- Re4Fe2PtPd3 in P4mm: HSE06 calculated band gap 0.0 eV
- BaOsGeO6 in P-31c: HSE06 calculated band gap 1.5 eV
- CdGaAlSe2TeS in P1: HSE06 calculated band gap 2.4 eV
- PdCo2Sn4 in C2/m, +0.8% biaxial strain in the (100) plane: HISS calculated band gap 0.0 eV
- niobium monosulfide in P-6m2, -1% (10-10) biaxial strain: PBEsol calculated band gap 0.0 eV
- LaCu in P63/mmc: WC calculated band gap 0.0 eV
- Sn4Ge4SeSTe6 in P-1, +2.4% (001) biaxial strain: PBE0 calculated band gap 1.0 eV
- sodium hexafluoroiridate(IV) in P-31m, +0.5% (0001) biaxial strain: HSE06 calculated band gap 2.1 eV
- Pb8SSe7 in P-6m2: r2SCAN calculated band gap 1.5 eV
- MoSeTe in Cm, -1% biaxial strain in the (100) plane: HSE06@PBE (remark: doubtful: the step to a band edge, which was taken from another method's bands, may not hold here) calculated band gap 1.3 eV
- YHCl2 in P63/mmc, under uniaxial strain of +1% in the [1-100] direction: rMGGAC calculated band gap 4.7 eV
- Sr2TiIrO6 in C2/m: r²SCAN+D3(BJ) calculated band gap 0.0 eV